Computed values

HSE06 gives substitutional boron on the oxygen site in ordered Hf0.5Zr0.5O2 (space group #65) (occupying the 4j lattice site, whose first shell has 2 hafnium and 1 zirconium atoms at 2.10 Å on average) a distance from the B atom to its nearest neighbour, O (charge +5) of 1.38 Å, a displacement of the B atom from the lattice site (charge +5) of 2.36 Å, a distance from the B atom to its nearest neighbour, O (charge +3) of 1.51 Å, a displacement of the B atom from the lattice site (charge +3) of 1.91 Å, a distance from the B atom to its nearest neighbour, Zr (charge -3) of 2.15 Å and a displacement of the B atom from the lattice site (charge -3) of 0.74 Å.